Computed values

With r2SCAN+rVV10, we obtain for ZrWMoO8 (P21) a density of 5.91 g/cm³, an energy above competing phases of 95 meV/atom and a cohesive energy of 6.48 eV/atom.
With r2SCAN, we obtain for IrOsVZn (R3̄m) a shear modulus of 132 GPa and a Young's modulus of 343 GPa.